## t-HfO2, (100) in-plane biaxial strain of +1.2%
DFT (r2SCAN) results
c: 5.265 Å
mass density: 10.35 g cm⁻³
average nearest-neighbor distance: 2.054 Å
shortest O–neighbor distance in the first coordination shell: 2.047 Å
longest center-to-vertex distance in the O coordination polyhedron: 2.067 Å
strain perpendicular to the (100) plane: -0.949 %
experiment: unstrained HfO2 (phase not stated): density = 10 g/cm³